Computed values

crystal & symmetry & system & method & remark & result \\
\hline
one H atom on free-standing graphene with a single C vacancy whose 3 rim atoms are replaced by N & - & - & RPBE-D3(0) on r2SCAN+rVV10 geometries & barely checked against measurements & adsorption energy at the most favorable site (isolated-atom reference, positive if exothermic) 4.61 eV; E_ads(½ H2) at the deepest site -2.32 eV; deepest-site energy referenced to an adatom on the defect-free sheet -3.78 eV \\
Mo & Im-3m & Ti-F pair (Ti on Mo's site and F off-centre on a vacant Mo site), 108-site supercell, 2.07 Å apart, on lattice sites 2.73 Å apart, sharing 1 host neighbour, F beside 3 Mo & DFT (r2SCAN) & this method missed its lab check on indium's pairs in Cu and Ag; may include binding to the vacancy beside F & E_bind (> 0 attractive, < 0 repulsive) 0.395 eV \\
Cu & Fm-3m & pair of substitutional manganese atoms on the Cu sublattice, 108-atom host supercell & PBEsol on rescaled r2SCAN geometries & the same calculation in r2SCAN missed its lab check on indium's pairs in Cu and Ag & binding energy E_b in the most energetically favorable arrangement identified (positive values indicate attraction) 0.093 eV \\
single Na adatom on free-standing pristine monolayer 1H-WSe2 under 6% biaxial tensile strain & - & - & RPBE on r2SCAN+rVV10 geometries & the same calculation in r2SCAN+rVV10 missed its lab check & adsorption energy at the most stable site, relative to the isolated atom (positive = bound) 1.02 eV; energy at the penetration transition state, referenced to the free atom 2.21 eV \\
NiSi & Pnma & pair of substitutional Al on the Si site and off-centre substitutional N on the Ni site, structure type: MnP, supercell: 96 sites, pair distance: 4.27 Å, site-to-site distance: 4.09 Å, shared host neighbors: none, N coordination: 3 Si + 1 Ni & RPBE on rescaled r2SCAN geometries & not checked against measurements; may include binding to the vacancy beside N; the interaction reaches far, so further shells and periodic images may matter & E_bind (> 0 attractive, < 0 repulsive) 0.077 eV \\
Al & Fm-3m & interstitial O paired with Ti substituting for Al, 108-atom host supercell & RPBE on rescaled r2SCAN geometries & not checked against measurements; the interaction reaches far, so further shells and periodic images may matter & binding energy E_b in the most energetically favorable arrangement identified (positive values indicate attraction) 0.082 eV \\
RuAl & Pm-3m & interstitial O paired with Mn substituting for Al, CsCl-type structure, 108-site supercell, separation 1.95 Å, no shared host neighbours, O with 1 Al neighbours & PBEsol on rescaled r2SCAN geometries & not checked against measurements; the lone Mn would take another site where the host is poor in Ru & E_bind (> 0 attractive, < 0 repulsive) -0.306 eV \\
one O atom on free-standing monolayer h-BN with a four-atom hole (one B and its three neighbours) & - & - & RPBE-D3(0) on r2SCAN+rVV10 geometries & barely checked against measurements & adsorption energy at the most favorable site (isolated-atom reference, positive if exothermic) 8.70 eV; E_ads(½ O2) at the deepest site -5.81 eV; deepest-site energy referenced to an adatom on the defect-free sheet -7.09 eV \\
isolated Sc atom on substrate-free 1T-HfSe2 single layer with a cross-layer Se vacancy pair on nearest-neighbour top and bottom sites & - & - & r2SCAN+rVV10 & this method missed its lab check; the empty opening is metastable & adsorption energy at the most stable site, relative to the isolated atom (positive = bound) 4.18 eV; formation energy at the most stable site, referenced to bulk Sc 0.02 eV; energy relative to an adatom on the pristine sheet at its deepest site -0.23 eV \\
one Ca atom on free-standing monolayer 1H-MoSe2 with two neighbouring empty Se columns & - & - & HSE06+rVV10 on r2SCAN+rVV10 geometries & the same calculation in r2SCAN+rVV10 missed its lab check & adsorption energy at the most stable site, relative to the isolated atom (positive = bound) 4.53 eV; energy at the penetration transition state, referenced to the free atom -3.55 eV; energy relative to an adatom on the pristine sheet at its deepest site -3.31 eV; energy of the penetration transition state referenced to the adatom on the pristine sheet -2.33 eV \\
one Zr atom on free-standing single-layer 1H-MoS2 with a lone substitutional Re on one Mo position & - & - & r2SCAN+rVV10 & this method missed its lab check; a lower state that displaces an atom of the sheet isn't counted & adsorption energy at the most stable site, relative to the isolated atom (positive = bound) 3.61 eV; formation energy at the most stable site, referenced to bulk Zr 2.35 eV; energy relative to an adatom on the pristine sheet at its deepest site -0.65 eV \\
single Se atom + free-standing monolayer h-BN with a 6-atom, one-ring pore and 6 rim atoms each terminated by one H & - & - & HSE06-D3(BJ) on r2SCAN+rVV10 geometries & barely checked against measurements; a lower state that displaces an atom of the sheet isn't counted & adsorption energy at the most favorable site (isolated-atom reference, positive if exothermic) 0.70 eV; deepest-site energy referenced to an adatom on the defect-free sheet -0.22 eV \\
one Ga atom on free-standing pristine monolayer 1T-PtSe2 & - & - & r2SCAN+rVV10 & this method missed its lab check; may not be converged; at its deepest site the atom has taken the place of one Pt, which it pushed off & adsorption energy at the most stable site, relative to the isolated atom (positive = bound) 2.79 eV; formation energy at the most stable site, referenced to bulk Ga 0.24 eV \\
isolated Nb atom on substrate-free 1T-SnS2 single layer with a cross-layer S vacancy pair on nearest-neighbour top and bottom sites & - & - & HSE06+rVV10 on r2SCAN+rVV10 geometries & the same calculation in r2SCAN+rVV10 missed its lab check; a lower state that displaces an atom of the sheet isn't counted & adsorption energy at the most stable site, relative to the isolated atom (positive = bound) 6.90 eV; energy relative to an adatom on the pristine sheet at its deepest site -1.54 eV \\
single V atom on unsupported 1H-phase MoTe2 monolayer with one Mo atom removed & - & - & rev-vdW-DF2 on r2SCAN+rVV10 geometries & the same calculation in r2SCAN+rVV10 missed its lab check & adsorption energy at the most stable site, relative to the isolated atom (positive = bound) 9.23 eV; energy at the penetration transition state, referenced to the free atom -2.71 eV; energy relative to an adatom on the pristine sheet at its deepest site -7.22 eV; energy of the penetration transition state referenced to the adatom on the pristine sheet -0.69 eV \\
Cs adatom on freestanding h-BN monolayer with one missing hexagonal ring (six atoms) & - & - & rev-vdW-DF2 on r2SCAN+rVV10 geometries & the same calculation in r2SCAN+rVV10 missed its lab check & adsorption energy at the most stable site, relative to the isolated atom (positive = bound) 2.90 eV; energy at the penetration transition state, referenced to the free atom -2.63 eV; energy relative to an adatom on the pristine sheet at its deepest site -2.60 eV; energy of the penetration transition state referenced to the adatom on the pristine sheet -2.33 eV \\